Simulation summary

binary-encounter-Bethe (BEB) theory on Hartree-Fock orbitals with an ωB97M-V threshold gives gaseous AlH2(SH) (name: dihydrido(sulfanyl)aluminium) (remark: this method missed its lab check) a peak total electron-impact ionization cross section of 7.94 Å².
LAK on r2SCAN geometries predicts that an O atom (bonded to 3 In and 1 Ga; 3.56 Å from the defect) at interstitial H (charge +1; as a hydroxyl; nearest metals In at 2.6 Å, Ga at 2.6 Å, Ga at 2.7 Å, In at 2.9 Å and In at 2.9 Å) in amorphous In-Ga oxide (In:Ga = 3:1) (remark: such values missed their lab check; a learned potential made the glass) has a quadrupole coupling C_Q of ¹⁷O of 1.10 MHz.
PBEsol on r2SCAN geometries predicts that Cd on Ni's site in Ni2Al3 (P-3m1) (remark: not checked against measurements) has a solution energy (against bulk Cd and bulk Ni) of 2.49 eV.
ωB97M-V//r2SCAN+rVV10 predicts that the reaction Zr(OiPr)* + F* + iPrOH(g) → Zr(OiPr)2* + HF(g) at a top Zr atom (originally bonded to 6 F; already out on the surface, 6.4 Å from its lattice site) on m-ZrO2(-111) fluorinated to 18.0 F per nm² (with surface reconstruction, 1.33 nm² surface cell) (remark: not checked against measurements; includes a rearrangement of the surface; the last uptake includes an O atom's return to its site; the surface has many rebuilt forms, and lower ones may exist; the surface is metastable, as it has a lower form) has a reaction energy of the ligand's uptake of -0.17 eV.